Calculated properties

At the ωB97M-V//ωB97X-D3(BJ) level, gaseous CoCp(vtms) (name: (cyclopentadienyl)(vinyltrimethylsilane)cobalt) (remark: spin-contaminated) shows an E(anion, optimized) − E(anion, neutral geometry) of -0.33 eV.